| Compound | Symmetry | Method | Crystallographic density Dx [g/cm^3] | E_hull (compound itself excluded from the hull) [meV/atom] | Crystal binding energy relative to isolated atoms [eV per atom] | measured |
|---|---|---|---|---|---|---|
| orthorhombic SrI2 | Pbca | r2SCAN | 4.43 | 9 | 3.38 | density 4549 kg/m³ (298 K), cohesive energy 225.5 kcal/mol |
| triclinic SbTeSe4 | P-1 | r²SCAN+rVV10 | 5.68 | 88 | 2.72 | - |